Simulation summary

Q: What does N12 give for MnGeTe3 (space group R-3) (no spin)?
A: The computed band gap is 0.0 eV.

Task: estimate the DFT-LDA result for BaCu2O2 (space group I41/amd) (+1.5% biaxial strain in the (110) plane).
Answer: computed band gap 1.5 eV

Q: What does HSE give for double perovskite NaLa2TaO6 (-1% biaxial strain in the (001) plane)?
A: The computed band gap is 5.8 eV.

Q: What does PBEsol+DMFT give for Co4Ni4N (space group I4/mmm)?
A: The computed band gap is 0.0 eV.

Q: What does HSE give for Cr3AgSe8 (space group C2/m) (spins ferromagnetic)?
A: The computed band gap is 0.0 eV.

Q: What does WC give for LiScRhPt (space group F-43m)?
A: The computed band gap is 0.0 eV.

Task: estimate the rev-vdW-DF2 result for SnCl3Br (space group Pmn2_1) (at 0.5 GPa).
Answer: computed band gap 2.4 eV

Q: What does HISS give for Y2FeCoGe4 (space group C2) (+2.25% biaxial strain in the (001) plane, other dimensions held)?
A: The computed band gap is 0.0 eV.

Task: estimate the HSE12s result for NiAuSn2 (space group P21/m).
Answer: computed band gap 0.0 eV

Q: What does r2SCAN-L give for PdPtNi6 (space group P-6m2) (no spin)?
A: The computed band gap is 0.0 eV.

Q: What does mBEEF give for RbAsS3 (space group Immm)?
A: The computed band gap is 1.8 eV.

Task: estimate the HSE result for K2ZnCoH6 (space group P-3m1).
Answer: computed band gap 0.0 eV

Task: estimate the HSE06+D3(BJ) result for C6H8N2Se2 (space group P2_1/c) (remark: doubtful: the k-mesh, or the interpolation on it, may be too coarse).
Answer: computed band gap 0.0 eV

Q: What does r²SCAN give for ordered Zr0.5Ti0.5Co (space group P4_2/mmc)?
A: The computed band gap is 0.0 eV.

Task: estimate the SG4 result for Cu2ZnSnS3Se (space group Cc) (+3% biaxial strain in the (001) plane, other dimensions held).
Answer: computed band gap 0.0 eV

Q: What does r²SCAN give for LaYTi2O6 (space group P4/mmm)?
A: The computed band gap is 0.0 eV.